{"formula": "Ca/Si co-substituted wurtzite Al0.67Sc0.33N with cation-site fractions of 4.17% Ca and 4.17% Si", "case": "stress-free, one quasi-random Al28Sc16Si2Ca2N48 cell, lowest unconstrained path found for polarization reversal in 48 formula units", "xc": "HSE06 on r2SCAN+rVV10 geometries", "calculated band gap (at the transition state) [eV]": 3.83}
{"formula": "ZrCl4 adsorbed on α-quartz SiO2(0001) with 9.7 geminal silanols per nm²", "case": "coverage 0.70 per nm², intact", "xc": "CCSD(T)-corrected RPA+rSE//r2SCAN+rVV10", "remark": "not checked against measurements", "adsorption energy (negative if bound) [eV]": -1.12}
{"formula": "fluorinated β-Ga2O3(010) with 11.6 F/nm²", "case": "ligand transfer F* + Al(CH3)3 → CH3* + AlF(CH3)2, which hands CH3 to a top Ga atom (originally bonded to 3 F and 2 O), 1.37 nm² cell", "xc": "RPBE//r2SCAN+rVV10", "remark": "not checked against measurements; a ligand has nearly transferred in the adsorbed state; the surface is metastable, as it has a lower form", "adsorption energy before reaction (negative if bound) [eV]": -1.32}
{"formula": "amorphous oxide with a metal composition of In:Ga:Zn = 2:1:1", "case": "O atom (bonded to 2 In, 1 Ga and 1 Zn; 3.60 Å from the defect) at an O vacancy (charge 0; the missing O was bonded to 3 In and 1 Zn; nearest metals Zn at 1.8 Å, In at 1.9 Å, In at 2.1 Å, In at 2.2 Å and In at 3.6 Å)", "xc": "LAK on r2SCAN geometries", "remark": "such values missed their lab check; a learned potential made the glass; includes a lasting rearrangement of the glass", "quadrupole coupling C_Q of ¹⁷O [MHz]": 1.37}
{"formula": "loss of H⁺ from [Zn(C5H7O2)(H2O)4]⁺ to give [Zn(C5H7O2)(OH)(H2O)3] in water", "case": "ligand, in any protonation state: acetylacetonate", "xc": "LC-ωPBE-D3(BJ)/SMD//B3LYP-D4 with no outer waters and a literature proton hydration energy", "remark": "the same calculation in ωB97M-V/SMD missed its lab check; the method's mean absolute error on like measurements is 4.1 log units", "pKa at 25 °C": 12.5}
{"formula": "amorphous oxide with a metal composition of In:Ga:Zn = 1:1:4", "case": "O atom (bonded to 1 In, 2 Ga and 1 Zn; 3.56 Å from the defect) at an O vacancy holding two H (charge +2; as one H on metal and a hydroxyl; the missing O was bonded to 1 In and 3 Zn; nearest metals Zn at 1.9 Å, Zn at 2.0 Å, Zn at 2.4 Å, In at 2.6 Å and Ga at 3.1 Å)", "xc": "r2SCAN", "remark": "such values missed their lab check; a learned potential made the glass", "quadrupole coupling C_Q of ¹⁷O [MHz]": -2.19, "field-gradient asymmetry η": 0.52}
{"formula": "substitutional arsenic impurity on a host site 0.7 Å below the stepped (321) face of molybdenum", "xc": "r2SCAN+rVV10 on rescaled rev-vdW-DF2 geometries", "remark": "the same calculation in rev-vdW-DF2 missed its lab check on pure metals", "substitution energy (As taken from gaseous AsH3 minus 3/2 H2, Mo returned to solid Mo) [eV]": -2.35, "segregation energy (from the like site 4.0 Å deep, negative if this site is favored) [eV]": -2.20}
{"formula": "α-aluminum oxide", "sg": "R-3c, No. 167", "case": "arsenic at an interstitial site, in the lowest form on its migration path", "xc": "HSE06", "remark": "not checked against measurements", "relaxation volume (charge -1, Fermi level at the valence band top) [Å³]": 27.2, "relaxation volume (charge -1, Fermi level at the conduction band bottom) [Å³]": 18.9}
{"formula": "one Sr atom on free-standing pristine monolayer 1H-MoTe2", "case": "where it lands, in a periodic sheet of 63 atoms", "xc": "r2SCAN+rVV10", "highest filled level relative to the vacuum (on the atom's side) [eV]": -3.48, "lowest empty level relative to the vacuum (on the atom's side) [eV]": -3.26}
{"formula": "hydroxylated (001) surface of anatase TiO2 with 4.7 terminal OH groups per nm²", "case": "C atom (in C2F3O2; bonded to 2 O and C) of the adsorbed product of the step OH* + CF3COOH → O2CCF3* + H2O, coverage 0.78 per nm²", "xc": "r2SCAN ΔSCF on r2SCAN+rVV10 geometries", "remark": "not checked against measurements; the real surface's full reconstruction is left out; the product may have lower forms; less sure, as electrons probably drifted into a level that the hole pulls down", "core-level C 1s binding-energy shift (relative to C bonded to 2 O and C in gaseous CF3COOH) [eV]": -1.85, "final-state (screening) part of the C 1s shift (relative to C bonded to 2 O and C in gaseous CF3COOH) [eV]": -1.88}
{"formula": "bare (110)-oriented tungsten surface", "case": "N atom (in C2H6N; bonded to 2 C, and to 2 W of the surface; one of 2 alike) of reacted Sn(NMe2)4 (split into C4H12N2Sn (on W) and 2 × C2H6N (on W)), coverage 0.88 per nm²", "xc": "RPBE ΔSCF on r2SCAN+rVV10 geometries", "remark": "not checked against measurements; other products may be lower", "core-level N 1s binding-energy shift (relative to N bonded to 2 C and Sn in gaseous Sn(NMe2)4, after adding the adsorbate-free surface's work function) [eV]": -0.01}
{"formula": "silicon (100)-(2×1) surface with one OH group and one hydrogen atom per dimer and the groups lined up on one side of the row", "case": "band of the bend of SiH bonded to three Si (2 modes per cell) at the reacting site after the step O-H* + HfCl4 → O-HfCl3* + HCl, 1.2 nm² cell", "xc": "PBEsol", "remark": "the product may have lower forms", "harmonic wavenumber (intensity-weighted mean) [cm-1]": 576}
{"formula": "Cu interstitial in a-Cu50Zr50", "case": "relaxed from the largest voids, mean over sites", "xc": "RPBE on r2SCAN geometries", "remark": "the same calculation in r2SCAN missed its lab check; a learned potential made the glass; other atoms move most in some hops; single hops understate the barrier to diffusion", "barrier of the easiest single hop [eV]": 0.68}
{"formula": "aqueous-phase Si–H scission by OH⁻ in the SiH(SiH3)2-H cluster model of Si", "case": "1 further explicit water, etchant at 1 mol/L, associative path", "xc": "ωB97M-V/C-PCM//B3LYP-D4", "remark": "this method missed its lab check; with so few waters the separated reactants lie too high, so the etchant seems too reactive", "Gibbs energy of the reactant complex relative to the separated reactants (25 °C) [kJ/mol]": 30.7, "Gibbs energy of the first transition state relative to the separated reactants (Si-O forms, 25 °C) [kJ/mol]": 21.1, "Gibbs energy of the intermediate relative to the separated reactants (adduct, 25 °C) [kJ/mol]": -14.9, "Gibbs energy of the second transition state relative to the separated reactants (Si-H breaks and H transfer, 25 °C) [kJ/mol]": 23.6, "Gibbs energy of the product complex relative to the separated reactants (25 °C) [kJ/mol]": -76.8}
{"formula": "gas-phase ion-pair formation e⁻ + SiCl2(NMe2) → SiCl(NMe2)⁺ + Cl⁻ + e⁻", "xc": "CCSD(T)//ωB97X-D3(BJ)", "remark": "not checked against measurements", "thermochemical threshold energy at 0 K [eV]": 7.68}
{"formula": "isolated neutral He–Ir atom pair", "case": "lowest electronic state found, the interaction energy over the bare nuclei's repulsion", "xc": "scalar-relativistic r2SCAN", "remark": "not checked against measurements; lacks spin-orbit coupling, which matters here", "screening function (2 Å apart)": 0.000305, "screening function (2.2 Å apart)": 0.000210, "screening function (2.4 Å apart)": 0.000136, "screening function (2.6 Å apart)": 9.01e-05, "screening function (2.8 Å apart)": 6.13e-05}
{"formula": "CHCHCHC on the (111) surface of copper", "xc": "rev-vdW-DF2", "shortest bond from adsorbate C to surface Cu [Å]": 1.93, "longest C-C bond length within the adsorbate [Å]": 1.44, "C-H bond length within the adsorbate [Å]": 1.10}
{"formula": "amorphous oxide with a metal composition of In:Ga:Zn = 10:1:1", "case": "O atom (bonded to 4 In; 2.65 Å from the defect) at an O vacancy holding one H (charge +1; as H on metal; the missing O was bonded to 3 In; nearest metals In at 1.9 Å, In at 2.2 Å, In at 2.8 Å, In at 3.3 Å and In at 3.6 Å)", "xc": "r2SCAN", "remark": "such values missed their lab check; a learned potential made the glass", "quadrupole coupling C_Q of ¹⁷O [MHz]": 2.35, "field-gradient asymmetry η": 0.57}
{"formula": "one Mg atom on free-standing monolayer 1H-MoSe2 with one Se vacancy in the upper face", "xc": "HSE06+rVV10 on r2SCAN+rVV10 geometries", "remark": "the same calculation in r2SCAN+rVV10 missed its lab check", "binding energy (at its deepest site, against the free atom, positive if bound) [eV]": 2.30, "energy relative to the free atom (at the transition state for passing through) [eV]": 1.95, "energy relative to an adatom on the pristine sheet (at its deepest site) [eV]": -1.91, "energy relative to an adatom on the pristine sheet (at the transition state for passing through) [eV]": 2.34}
{"formula": "an N vacancy near the interface of SiO2 on Si3N4", "case": "1.8 Å into the amorphous Si3N4 from interface 1, at a site bonded to 3 Si", "xc": "HISS", "remark": "one site in one model; a metastable level in HSE06; the defect moves or rebonds away from this site; the same calculation in HSE06 missed its lab check", "transition level above valence band of amorphous Si3N4 (+1/0) [eV]": 2.96, "transition level above valence band of amorphous Si3N4 (0/-1) [eV]": 3.07}
{"formula": "elementary step SiF3N(CH3)2* + * → SiF2N(CH3)2* + F* on tetragonal MoSi2(112) with Si termination", "xc": "optB88-vdW//rev-vdW-DF2", "remark": "not checked against measurements", "reaction energy (each species adsorbed separately) [eV]": -1.00}
{"formula": "Si(SiH3)Cl + Cl channel of gas-phase Si(SiH3)Cl2 dissociation", "xc": "PBE0-D3(BJ)//ωB97X-D3(BJ)", "remark": "not checked against measurements", "bond dissociation energy at 0 K [eV]": 3.73}
{"formula": "freestanding HfO2 membrane with (101) faces and 6 cation layers, derived from the tetragonal P42/nmc polymorph", "case": "indexed on a 3.6 × 3.6 × 5.2 Å cell, bare, doped with 1 Ba for Hf and 1 O vacancy per 45 Å² cell, dopants in the second cation layer", "xc": "r2SCAN on r2SCAN+rVV10 geometries", "remark": "the same calculation in r2SCAN+rVV10 missed its lab check; the doped film is only metastable; includes the doped film's leaving its phase with the dopants in the middle", "segregation energy from the film's middle (negative if favorable) [eV per Ba]": 0.051}
{"formula": "amorphous In-Zn oxide (In:Zn = 1:2)", "case": "O atom (bonded to 2 In and 2 Zn at 1.99 to 2.14 Å), defect-free, quenched sample 2", "xc": "r2SCAN", "remark": "such values missed their lab check; a learned potential made the glass; the sign means little, as η is near 1", "quadrupole coupling C_Q of ¹⁷O [MHz]": 1.03, "field-gradient asymmetry η": 0.91}
{"formula": "wurtzite Al0.75Sc0.25N with 2.08% La on the cation sublattice", "case": "stress-free, one quasi-random Al35Sc12LaN48 cell", "xc": "r2SCAN+rVV10", "remark": "this method missed its lab check", "optical permittivity perpendicular to c": 4.93, "optical permittivity along c": 5.10}
{"formula": "3C-silicon carbide", "sg": "F-43m, No. 216", "case": "substitutional cobalt impurity at the carbon site, charge +1, Co relaxed off the site, like an interstitial beside a vacancy, no free-carrier scattering", "xc": "r2SCAN + T-matrix and Boltzmann transport", "remark": "this method missed its lab check on dopants that give free carriers; the defect's scattering is probably a little low; may not be converged in the phonon mesh", "threshold defect concentration (lowering the lattice thermal conductivity at 300 K by 10%) [cm⁻³]": 2.5e+18, "threshold defect concentration (lowering the lattice thermal conductivity at 300 K by 50%) [cm⁻³]": 3.7e+19}
{"formula": "gaseous Fe(CO)2⁻", "case": "doublet, anion of: dicarbonyliron", "xc": "ωB97X-D3(BJ)", "remark": "a ground state's spin is unsure", "Hirshfeld charge on the Fe atom [e]": -0.20, "Hirshfeld charge on each carbonyl ligand [e]": -0.40, "Hirshfeld spin population on the Fe atom": 2.14, "Hirshfeld spin population on each carbonyl ligand": -0.57}
{"formula": "freestanding HfO2 membrane with (010) faces and 6 cation layers, derived from the antipolar orthorhombic Pbca polymorph", "case": "indexed on a 10.0 × 5.2 × 5.0 Å cell, at +3% biaxial strain, bare", "xc": "r2SCAN+rVV10", "remark": "not checked against measurements", "spacing between cation layers 1 and 2 (counted from the surface, mean of both faces) [Å]": 2.522, "spacing between cation layers 2 and 3 (counted from the surface, mean of both faces) [Å]": 2.644, "spacing between cation layers 3 and 4 (counted from the surface, mean of both faces) [Å]": 2.546}
{"formula": "post-reactive complex in the gas-phase abstraction reaction of WCl6 with CH3 to give WCl5 and CH3Cl", "case": "doublet", "xc": "ωB97X-D3(BJ)", "entropy at 298 K and 1 bar relative to the separated reactants [J/(mol K)]": -107.7, "total Hirshfeld charge on the first reactant's atoms [e]": -0.15, "net spin population on the first reactant's atoms": 1.00}
{"formula": "wurtzite aluminum nitride", "sg": "P63mc, No. 186", "case": "interstitial nitrogen, charge +1, Cs symmetry", "xc": "RPBE at r2SCAN's lattice", "bond length N-N (at the defect) [Å]": 1.283}
{"formula": "gaseous Cl2O⁻", "case": "doublet, much stretched, anion of: dichlorine monoxide", "xc": "ωB97X-D3(BJ)", "Hirshfeld charge on the O atom [e]": -0.27, "least positive Hirshfeld charge on one Cl atom [e]": -0.58, "most positive Hirshfeld charge on one Cl atom [e]": -0.14, "Hirshfeld spin population on the O atom": 0.53, "lowest Hirshfeld spin population on one Cl atom": 0.08, "highest Hirshfeld spin population on one Cl atom": 0.40}
{"formula": "isolated neutral K–Zr atom pair", "case": "lowest electronic state found, the interaction energy over the bare nuclei's repulsion", "xc": "scalar-relativistic r2SCAN", "remark": "not checked against measurements; r2SCAN's free Zr atom has a configuration that isn't the lowest in CCSD(T)", "screening function (1.6 Å apart)": 0.00202, "screening function (1.8 Å apart)": 0.00105, "screening function (2 Å apart)": 0.000530, "screening function (2.2 Å apart)": 0.000262, "screening function (2.4 Å apart)": 0.000112, "screening function (2.6 Å apart)": 9.56e-06}